Computed values

intermetallic CoNi$_4$ in I4/m, transition: Curie | r2SCAN disordered spins | mean-field T$_C$ from the disordered local moment (DLM) state: 3183 K